Calculated properties

- lone Mn adatom on biaxially stretched single-layer WS2 (1.5% tensile strain): transition-state theory on r2SCAN+rVV10 (remark: this method missed its lab check on barriers; may depend on the cell and k-mesh; functionals disagree on its spin) site-to-site jump frequency per path along the easiest direction at 25 °C 2.3e+09 s⁻¹, site-to-site jump frequency per path along the easiest direction at 100 °C 1.1e+10 s⁻¹, site-to-site jump frequency per path along the easiest direction at 250 °C 6.3e+10 s⁻¹, site-to-site jump frequency per path along the easiest direction at 400 °C 1.7e+11 s⁻¹
- isolated Co adatom on a pseudomorphic Cu monolayer on Pt(111): transition-state theory on r2SCAN+rVV10 (remark: not checked against measurements; it's partly embedded in the top layer; the added element's arrangement is assumed) site-to-site jump frequency per path along the easiest direction at 25 °C 2.1e+11 s⁻¹
- single Ga atom adsorbed on graphene: transition-state theory on r2SCAN+rVV10 (remark: this method missed its lab check on barriers; only a scale, as the barrier is under 3 kT) site-to-site jump frequency per path along the easiest direction at 250 °C 1.6e+11 s⁻¹, site-to-site jump frequency per path along the easiest direction at 400 °C 2.7e+11 s⁻¹
- a single Al adatom on Al(111) under 3% of biaxial tension: transition-state theory on r2SCAN+rVV10 (remark: not checked against measurements; only a scale, as the barrier is under 3 kT) site-to-site jump frequency per path along the easiest direction at 25 °C 4.6e+11 s⁻¹, site-to-site jump frequency per path along the easiest direction at 100 °C 7.1e+11 s⁻¹, site-to-site jump frequency per path along the easiest direction at 250 °C 1.2e+12 s⁻¹, site-to-site jump frequency per path along the easiest direction at 400 °C 1.6e+12 s⁻¹
- a single Ru adatom on Ta(110) with Ge in a quarter of its top layer: transition-state theory on RPBE with r2SCAN+rVV10's prefactor (remark: not checked against measurements; a lower route may have been missed; probably depends on the cell's size; the clean slab's structure differs between functionals; the added element's arrangement is assumed) site-to-site jump frequency per path along the easiest direction at 25 °C 1.4e-05 s⁻¹, site-to-site jump frequency per path along the easiest direction at 100 °C 0.044 s⁻¹, site-to-site jump frequency per path along the easiest direction at 250 °C 430 s⁻¹, site-to-site jump frequency per path along the easiest direction at 400 °C 70000 s⁻¹
- a single O adatom on Cu(110): transition-state theory on r2SCAN+rVV10 (remark: this method missed its lab check on barriers) site-to-site jump frequency per path along the easiest direction at 25 °C 8.3e+09 s⁻¹, site-to-site jump frequency per path along the easiest direction at 100 °C 2.6e+10 s⁻¹, site-to-site jump frequency per path along the easiest direction at 250 °C 9.3e+10 s⁻¹
- lone cobalt atom on rhodium (111) carrying 25% of a monolayer of chlorine: transition-state theory on r2SCAN+rVV10 (remark: not checked against measurements; the search for paths was incomplete; the slab's magnetism may be an artefact; the added element's arrangement is assumed; the prefactor is assumed, and may be tenfold off) site-to-site jump frequency per path along the easiest direction at 25 °C 1e+07 s⁻¹, site-to-site jump frequency per path along the easiest direction at 100 °C 1.9e+08 s⁻¹, site-to-site jump frequency per path along the easiest direction at 250 °C 5.5e+09 s⁻¹, site-to-site jump frequency per path along the easiest direction at 400 °C 3.9e+10 s⁻¹
- single hydrogen atom on the clean, distorted (100) face of cubic TaN: transition-state theory on r2SCAN+rVV10 with rev-vdW-DF2's prefactor (remark: this method missed its lab check on barriers; the slab's magnetism may be an artefact; a soft, vacancy-free slab, unlike the real crystal) site-to-site jump frequency per path along the easiest direction at 25 °C 41 s⁻¹, site-to-site jump frequency per path along the easiest direction at 100 °C 8400 s⁻¹, site-to-site jump frequency per path along the easiest direction at 250 °C 3.6e+06 s⁻¹, site-to-site jump frequency per path along the easiest direction at 400 °C 1.1e+08 s⁻¹
- Re adatom on Ti(0001): transition-state theory on PBEsol (remark: the same calculation in r2SCAN+rVV10 missed its lab check on barriers; the program warned about an electronic state) site-to-site jump frequency per path along the easiest direction at 25 °C 2.9e+07 s⁻¹, site-to-site jump frequency per path along the easiest direction at 100 °C 2.7e+08 s⁻¹, site-to-site jump frequency per path along the easiest direction at 250 °C 3.4e+09 s⁻¹, site-to-site jump frequency per path along the easiest direction at 400 °C 1.4e+10 s⁻¹
- a single Au adatom on monolayer h-BN under 1.5% of biaxial tension: transition-state theory on rev-vdW-DF2 with r2SCAN+rVV10's prefactor (remark: the same calculation in r2SCAN+rVV10 missed its lab check on barriers; only a scale, as the barrier is under 3 kT) site-to-site jump frequency per path along the easiest direction at 25 °C 2.5e+11 s⁻¹, site-to-site jump frequency per path along the easiest direction at 100 °C 3.5e+11 s⁻¹, site-to-site jump frequency per path along the easiest direction at 250 °C 5e+11 s⁻¹, site-to-site jump frequency per path along the easiest direction at 400 °C 6.2e+11 s⁻¹
- a single Y adatom on Ir(111): transition-state theory on r2SCAN+rVV10 (remark: this method missed its lab check on barriers) site-to-site jump frequency per path along the easiest direction at 25 °C 1.3e+08 s⁻¹, site-to-site jump frequency per path along the easiest direction at 100 °C 8.8e+08 s⁻¹, site-to-site jump frequency per path along the easiest direction at 250 °C 8.1e+09 s⁻¹, site-to-site jump frequency per path along the easiest direction at 400 °C 2.8e+10 s⁻¹
- a single W adatom on Mo(110) with Mg in a quarter of its top layer: transition-state theory on r2SCAN+rVV10 (remark: not checked against measurements; the added element's arrangement is assumed) site-to-site jump frequency per path along the easiest direction at 25 °C 2.1e-27 s⁻¹, site-to-site jump frequency per path along the easiest direction at 100 °C 1.8e-19 s⁻¹, site-to-site jump frequency per path along the easiest direction at 250 °C 2e-10 s⁻¹, site-to-site jump frequency per path along the easiest direction at 400 °C 2e-05 s⁻¹
- isolated Pb adatom on a 1T-ZrS2 monolayer: transition-state theory on HSE06//r2SCAN+rVV10 with r2SCAN+rVV10's prefactor (remark: the same calculation in r2SCAN+rVV10 missed its lab check on barriers; the program warned about an electronic state; may depend on the cell and k-mesh) site-to-site jump frequency per path along the easiest direction at 25 °C 200000 s⁻¹, site-to-site jump frequency per path along the easiest direction at 100 °C 5e+06 s⁻¹, site-to-site jump frequency per path along the easiest direction at 250 °C 1.9e+08 s⁻¹, site-to-site jump frequency per path along the easiest direction at 400 °C 1.5e+09 s⁻¹
- isolated W adatom on Ru(0001) whose top layer contains Zn at a fraction of 1/4: transition-state theory on PBEsol (remark: not checked against measurements; the added element's arrangement is assumed) site-to-site jump frequency per path along the easiest direction at 25 °C 8e-19 s⁻¹, site-to-site jump frequency per path along the easiest direction at 100 °C 1.1e-12 s⁻¹, site-to-site jump frequency per path along the easiest direction at 250 °C 1.1e-05 s⁻¹, site-to-site jump frequency per path along the easiest direction at 400 °C 0.084 s⁻¹
- a single Ge adatom on bare AlN(10-10): transition-state theory on rev-vdW-DF2 with r2SCAN+rVV10's prefactor (remark: the same calculation in r2SCAN+rVV10 missed its lab check on barriers; assumes that the spin changes freely along the path) site-to-site jump frequency per path along the easiest direction at 25 °C 1.5e+09 s⁻¹, site-to-site jump frequency per path along the easiest direction at 100 °C 6.7e+09 s⁻¹, site-to-site jump frequency per path along the easiest direction at 250 °C 3.7e+10 s⁻¹, site-to-site jump frequency per path along the easiest direction at 400 °C 9.7e+10 s⁻¹
- Fe adatom on bare GaN(10-10): transition-state theory on r2SCAN+rVV10 (remark: this method missed its lab check on barriers; a lower site may have been missed; the adatom is metastable, as it's lower once it enters or rearranges the surface) site-to-site jump frequency per path along the easiest direction at 25 °C 260000 s⁻¹, site-to-site jump frequency per path along the easiest direction at 100 °C 6.6e+06 s⁻¹, site-to-site jump frequency per path along the easiest direction at 250 °C 2.7e+08 s⁻¹, site-to-site jump frequency per path along the easiest direction at 400 °C 2.1e+09 s⁻¹